According to r²SCAN, the lanthanum lead hydride LaPbH (space group Cmcm) has a calculated electronic band gap of 0.00 eV.

At the HSE06 level, euclase (BeAlSiO4(OH)) shows a calculated electronic band gap of 7.52 eV.

At the r2SCAN+rVV10 level, the rubidium silver calcium chloride Rb3Ag2CaCl9 (space group P-3m1) shows a calculated electronic band gap of 0.00 eV.

According to HSE06, NBrCl (space group P-1) has a calculated electronic band gap of 3.04 eV.

At the r2SCAN+rVV10 level, Cs2Ag2Cd intermetallic (space group R-3m) shows a calculated electronic band gap of 0.00 eV.

According to HSE06, the cesium plutonium niobium oxide CsPuNbO6 (space group Imma) has a calculated electronic band gap of 2.09 eV.

According to GW (G0W0 from r2SCAN), ordered In0.5Al0.5Sb (space group I-42d) has a calculated electronic band gap of 1.41 eV.

At the HSE06 level, BaZrSiO5 (space group C2/c) shows a calculated electronic band gap of 5.65 eV.

At the r²SCAN level, MgFePd6 intermetallic (space group P4/mmm) shows a calculated electronic band gap of 0.00 eV.

According to HSE06, the rubidium cerium chromium sulfide Rb4Ce3CrS8 (space group R-3m) has a calculated electronic band gap of 1.67 eV.

According to HSE06, the barium arsenide BaAs (space group Immm) has a calculated electronic band gap of 0.75 eV.

At the r2SCAN+rVV10 level, Tl3La2HoTe6 (space group C2/m) (remark: 4f levels left out) shows a calculated electronic band gap of 1.04 eV.